PbGe (space group F-43m, No. 216), point defect V(Ge)^{×}, 32-atom cell, Pb-rich growth conditions | DFT (PBE) | defect formation energy: 1.2 eV
ZnMgO2 (space group Pmc21, No. 26), (010)-oriented surface, 17.0 Å thick film | revPBE+D3(BJ) | ionization potential: 5.9 eV
PtSnS2Se2 (space group P3m1, No. 156), point defect Sn(Pt)^{×}, cell size N_atoms = 24 | PBE+D3(BJ) | calculated gap between filled and empty levels: 0.190 eV
rock salt ScN (space group Fm-3m, No. 225), point defect V(N)^{×}, 32-atom cell, N-rich growth conditions | DFT (r2SCAN) | defect formation energy: 4.0 eV
MoTiN2 (space group Pmm2, No. 25), point defect V(Ti)^{×}, 32-atom cell, chemical potentials of the pure elements | DFT (r2SCAN) | defect formation energy: 5.3 eV
HfSnS4 (space group C2/m), sheet, 1 layer | rSCAN (remark: doubtful: it includes the strain energy of another functional's geometry) | energy of formation: -1.1 eV per atom
Na2Li2TeSe (space group R3m), (11-20) surface, 4.7 Å film | DFT (PBE) | calculated band gap: 2.7 eV
beta-Ge3N4 (space group P63/m), neutral H interstitial, 28-atom cell | r²SCAN+D3(BJ) | calculated widest gap near the Fermi level: 2.430 eV | calculated gap between filled and empty levels: 0.000 eV